Computed values

Cd2Sb2AsCl (C2/c) by r²SCAN+rVV10 => magnetic moment 0.00 μB per atom
HfTi2Al5 (I4/mmm) by the Boltzmann equation for a metal (on r²SCAN's electron-phonon coupling, with PBEsol's spin-orbit correction) => mean free path of electrons at 300 K in r2SCAN, with any correction for spin-orbit coupling 8.1 nm, phonon-limited resistivity at 300 K in r2SCAN, with any correction for spin-orbit coupling 21.10 μΩ cm, resistivity at 300 K of a square wire 8 nm wide in r2SCAN, with any correction for spin-orbit coupling 36.0 μΩ cm, Drude lifetime of the electrons at 300 K in r2SCAN, with any correction for spin-orbit coupling 15.0 fs, ratio of the highest to the lowest resistivity by direction 1.77, phonon-limited resistivity at 300 K along the best direction 18.04 μΩ cm
CuAu-type InGaAs2, temperature: 300 by HSE => lattice thermal conductivity in its best direction at 300 K by the Boltzmann equation in HSE06 23.39 W/(m K), mean lattice thermal conductivity with one isotope of each element at 300 K by the Boltzmann equation in HSE06 22.36 W/(m K), share of the heat-carrying phonons' scattering that is by four-phonon collisions at 300 K by the Boltzmann equation in HSE06 10.8 %, free path beyond which half of the heat is carried at 300 K by the Boltzmann equation in HSE06 239.7 nm, lattice thermal conductivity along a at 300 K by the Boltzmann equation in HSE06 23.39 W/(m K), lattice thermal conductivity along b at 300 K by the Boltzmann equation in HSE06 23.39 W/(m K); vs experimental value: In0.5Ga0.5As (alloy, F-43m): thermal conductivity = 0.05 W/(cm K), or 5 W/(m K) (polycrystal, lattice part, minimum of the alloy series)
AgHgSeF (Pmma), (011) surface by r²SCAN => surface energy 0.21 J/m²
Zn2SnSiAs4 (I-4) by phonons at Γ and the response to a field (r²SCAN) => static permittivity, as AMSET was given it 14.1, polar phonon's effective energy 30 meV
carlfriesite (CaTe3O8) by r²SCAN+rVV10 => bulk modulus 79 GPa
Ga4GeSb2Se (I-42m) by r²SCANh => formation energy -0.29 eV per atom
Cu2GaS3 (Cc) by r²SCAN => magnetic moment 0.00 μB per atom
Fe3CoAl4 (I4/mmm) by r²SCAN, from the optical spectrum => plasma energy of the free electrons 3.17 eV
Sr2Sn (Pnma) by Boltzmann equation in r²SCAN+rVV10 => share of the lattice thermal conductivity that is tunnelling between modes at 300 K by the Boltzmann equation in r2SCAN 10.78 %, ratio of the best direction's lattice thermal conductivity to the worst's at 300 K by the Boltzmann equation in r2SCAN 1.07, lattice thermal conductivity in its worst direction at 300 K by the Boltzmann equation in r2SCAN 1.13 W/(m K), mean width of the phonons, as a share of their frequency, at 300 K by the Boltzmann equation in r2SCAN 1.94 %, mean lattice thermal conductivity in r2SCAN with dispersion forces at 300 K 1.17 W/(m K)
GeSi7 (P-43m) by Boltzmann equation in r²SCAN => share of the lattice thermal conductivity that is tunnelling between modes at 300 K by the Boltzmann equation in r2SCAN 0.00 %, ratio of the best direction's lattice thermal conductivity to the worst's at 300 K by the Boltzmann equation in r2SCAN 1.00, lattice thermal conductivity in its worst direction at 300 K by the Boltzmann equation in r2SCAN 68.61 W/(m K), mean width of the phonons, as a share of their frequency, at 300 K by the Boltzmann equation in r2SCAN 0.30 %, mean lattice thermal conductivity at 300 K by the Boltzmann equation in r2SCAN 68.61 W/(m K)
Sr3Ta6Si4O26 (P-62m), (0001)-oriented surface by r²SCAN => ionization energy 5.82 eV
Cu2CoTeO6 (I212121) by r²SCAN+U+rVV10 => shear modulus 63 GPa, Young's modulus 169 GPa
BaOsB (Pmmn) by vdW-DF3-opt2 => magnetic moment 0.00 μB per atom
CaMn2O4 (Pbcm) by HSE => calculated band gap 3.76 eV
Cu2SnSe2S (Cc) by r²SCAN => volume 22.1 Å³ per atom
CdBe4Te5 (I-4m2) by r²SCAN+rVV10, harmonic => lowest optical phonon at Γ (negative if imaginary) by r2SCAN 40 cm⁻¹, highest phonon at Γ without the LO shift by r2SCAN 518 cm⁻¹, lowest phonon among the waves that double the cell (negative if imaginary) by r2SCAN 24 cm⁻¹, top of the phonon spectrum by r2SCAN 518 cm⁻¹, mean phonon frequency by r2SCAN 240 cm⁻¹, ratio of the lowest phonon gap's upper edge to its lower (1 if there is no gap) by r2SCAN 1.12
BaMn3Ti18O38 (R-3) by r²SCAN+U (remark: the magnetic order is undecided) => largest atomic moment 4.29 μB, magnetisation 0.19 T, lead of parallel spins over the best other order -4 meV per magnetic atom
Ta3SnC (Cmcm) by r²SCAN => bulk modulus 191 GPa
beta-selenious anhydride, (110)-oriented surface by r²SCAN+rVV10 => surface energy 0.37 J/m²
Sr2La2O5 (Cmcm) by r²SCAN => density 5.62 g/cm³, energy above competing phases 57 meV/atom, cohesive energy 6.16 eV/atom
Cu3MgFe2O8 (C2/m) by r²SCANh => magnetic moment 0.36 μB per atom
Sc3ZrN4 (Cmmm) by r²SCAN => root-mean-square Fermi velocity 8.62 10⁵ m/s, plasma frequency along a 5.13 eV, plasma frequency along b 4.92 eV, plasma frequency along c 5.15 eV
Cs3Te2Se2 (P-1) by r²SCAN+rVV10 => shear modulus 6 GPa, Young's modulus 15 GPa
Mg3ZnO4 (Pm-3m) by r²SCAN+rVV10 => volume 9.3 Å³ per atom
CaCoN (P42/mmc) by r²SCAN => magnetic moment 0.00 μB per atom
Y2ZrN3 (Immm) by r²SCAN => shear modulus 147 GPa, Young's modulus 354 GPa
K2Sb4S7 (C2/c) by HSE => calculated least direct gap 2.31 eV, calculated band gap with spin-orbit coupling 2.06 eV
B3 magnesium telluride, temperature: 300 by r²SCAN => lattice thermal conductivity in its best direction at 300 K by the Boltzmann equation in r2SCAN 18.08 W/(m K), mean lattice thermal conductivity with one isotope of each element at 300 K by the Boltzmann equation in r2SCAN 19.17 W/(m K), share of the heat-carrying phonons' scattering that is by four-phonon collisions at 300 K by the Boltzmann equation in r2SCAN 19.0 %, free path beyond which half of the heat is carried at 300 K by the Boltzmann equation in r2SCAN 122.4 nm, lattice thermal conductivity along a at 300 K by the Boltzmann equation in r2SCAN 18.08 W/(m K), lattice thermal conductivity along b at 300 K by the Boltzmann equation in r2SCAN 18.08 W/(m K)
lakargiite (calcium zirconium trioxide) by HSE => lattice thermal conductivity along a at 300 K by the Boltzmann equation in HSE06 3.93 W/(m K), lattice thermal conductivity along b at 300 K by the Boltzmann equation in HSE06 4.60 W/(m K), lattice thermal conductivity along c at 300 K by the Boltzmann equation in HSE06 4.51 W/(m K), free path beyond which half of the heat is carried at 300 K by the Boltzmann equation in HSE06 26.0 nm, mean lattice thermal conductivity with one isotope of each element at 300 K by the Boltzmann equation in HSE06 4.38 W/(m K), share of the heat-carrying phonons' scattering that is by four-phonon collisions at 300 K by the Boltzmann equation in HSE06 15.2 %; vs experimental value: thermal conductivity = 4.6 W/(m K) (commercial dielectric ceramic grade)
TaW (Cmmm) by r²SCAN => formation energy -0.06 eV per atom
LaHfPd6 (Fm-3m) by r²SCAN => magnetic moment 0.00 μB per atom